SnMoS4 (P-6m2) by PBE+D3(BJ) => volume 19.4 A^3/atom
tin lead silicide (Sn2Pb3Si3) (Pm, no. 6) by PET-OMAD-S (machine-learned potential) (remark: doubtful: it relaxed to a cell whose proportions differ from the given one's by over 8%) => volume 30.5 A^3/atom